Simulation summary

| compound | space group | case | theory | remark | result |
|---|---|---|---|---|---|
| unsupported 2-cation-layer (001) slab cleaved from ferroelectric o-Hf$_{0.5}$Zr$_{0.5}$O$_{2}$ (Pca21) | - | polar axis c, Hf and Zr in alternate planes, with 2 × (O replaced by 2 F) on each face per 26 Å² cell, faces named by its polarization as cut | r2SCAN+rVV10 | not checked against measurements; the film left that phase as it relaxed, and what it became depends on the search | excess normal force per unit width per face along the 5.04 Å cell edge (positive in tension) -0.37 N/m; excess stress per surface transverse to the 5.04 Å cell edge (positive values tensile) -1.48 N/m; absolute excess shear stress per surface along the 5.04 Å lattice vector 0.01 N/m |
| amorphous In-Zn oxide (In:Zn = 5:1) | - | O atom (bonded to 3 In and 1 Zn at 2.05 to 2.30 Å), defect-free, quenched sample 1 | HSE06 on r2SCAN geometries | such values missed their lab check; a learned potential made the glass | ¹⁷O QCC (C_Q) 3.02 MHz |
| CsCl-type RuSi | Pm$\bar{3}$m | - | r2SCAN + Boltzmann transport | this method missed its lab check | phonon-limited electrical resistivity at 295 K 4.27 μΩ-cm; phonon-limited electrical resistivity at 373 K 5.63 μΩ-cm; phonon-limited electrical resistivity at 673 K 10.7 μΩ-cm |
| cubic Rh | Fm$\bar{3}$m | impurity-diffusion jump of one copper atom into a neighboring rhodium vacancy, 2.69 Å jump with fractional vector 0, 0.5, 0.5 | PBEsol + a wind-force scattering model | the same calculation in r2SCAN missed its lab check; the calculated sign isn't robust; its sign is often wrong in transition metals | electron-wind coefficient K = Z*$_{wind}$ ρ for current along the jump (negative for a push along the electron flow) 4 μΩ-cm |
| cluster of 4 Au atoms on Ta(110) | - | unreacted with the surface | r2SCAN+rVV10 | this method missed its lab check | energy of the heaped or upright form less the flat-lying form 1.63 eV |
| reaction cyclo[CH2CH2CH2CH2CH2]* → cyclo[CH2CH2CH2CH2CH]* + H* on N-terminated ε-TaN(10-11) | - | - | rev-vdW-DF2 | not checked against measurements | energy change of the surface reaction, each species adsorbed on its own -1.06 eV |
| amorphous Ga-Zn oxide (Ga:Zn = 5:1) | - | Ga atom (bonded to 4 O; 3.43 Å from the defect) at an O vacancy holding two H (charge 0; as two H on metals; the missing O was bonded to 3 Ga; nearest metals Ga at 1.6 Å, Ga at 2.0 Å, Ga at 2.1 Å, Ga at 3.5 Å and Ga at 3.5 Å) | DFT-r2SCAN | such values missed their lab check; a learned potential made the glass | ⁷¹Ga quadrupole coupling constant (C_Q) -21.9 MHz; asymmetry parameter η of the electric field gradient tensor 0.33 |
| amorphous In-Zn oxide (In:Zn = 1:1) | - | O atom (bonded to 3 In and 1 Zn; to 2 In and 2 Zn without the defect; 2.73 Å from the defect) at an O vacancy holding two H (charge 0; as two H on metals; the missing O was bonded to 2 In and 1 Zn; nearest metals Zn at 1.9 Å, In at 2.0 Å, In at 2.1 Å, In at 3.1 Å and In at 3.4 Å) | HSE06 on r2SCAN geometries | such values missed their lab check; a learned potential made the glass; includes a lasting rearrangement of the glass | ¹⁷O QCC (C_Q) 2.03 MHz |